Computed values

Li3Ho4F15 [#51] by r2SCAN → cell volume per atom 13.0 Å3/atom
CuIn3S4 [#160] by r2SCAN → cell volume per atom 21.7 Å3/atom
Ta8WRe3Au12 [#99] by r2SCAN → cell volume per atom 16.9 Å3/atom
AlGeO3 [C2/m] by G0W0 with spin-orbit coupling → calculated band gap Eg 7.05 eV
As2Cl5 [P-1] by rev-vdW-DF2 → net spin moment 0.00 μ_B/atom
ScPt4Sn5 [#187] by PBEsol → B0 123 GPa
Cs5TlSc2(BO3)4 [#1] by r2SCAN → clamped-ion permittivity ε∞ computed with the r2SCAN functional 2.81
SOF2 (thionyl difluoride) [#31] by r2SCAN+rVV10 → calculated band gap Eg 5.81 eV